crystal; system; method; remark; solution energy (taking up wurtzite GaN and giving off wurtzite AlN) [eV per Ga]
free-standing wz-AlN(0001) (bulk space group P6_3mc, thickness of 7 cation layers); 2×2 cell, with 3 × (OH⁻ added on the positive face and H⁺ added on the negative face), doped with 1 Ga for Al per 33 Å² cell, dopants in the outermost cation layer at the polarization's negative face; LDA on r2SCAN+rVV10 geometries; not checked against measurements; -0.074